Simulation summary

We ran r2SCAN meta-GGA on the monoclinic Be3GePN5(21-1) surface (space group C2) (remark: may be polar) and found that its surface energy is 2.53 J m-2.
When triclinic Al13LiNa2Te20 (space group P1) is calculated with r2SCAN meta-GGA, the E_f is -0.63 eV per atom.
We ran HSE06 hybrid DFT on monoclinic HfTa2O11P2F2 (space group Pc) and found that its calculated Eg is 5.18 eV.
When HgBe7Te8 (space group P-42m) is calculated with r2SCAN meta-GGA, the magnetic moment is 0.00 μB/atom.
We ran r2SCAN+U on orthorhombic Ti2ScBa3O9 (space group Cmcm) and found that its bulk modulus K is 129 GPa.
When tetragonal Ru2ThGe2 (space group I4/mmm) is calculated with r2SCAN meta-GGA, the bulk modulus K is 163 GPa.
When MoTc2Si (space group P42/n) is calculated with r2SCAN meta-GGA, the shear modulus is 104 GPa and the Young modulus is 275 GPa.
We ran r2SCAN meta-GGA on orthorhombic Cu2BaGeSe2S2 (space group Ama2) and found that its ρ is 4.90 g cm⁻³, its signed distance to the hull of all other phases (positive above) is 8 meV atom⁻¹ and its cohesion energy is 3.99 eV per atom.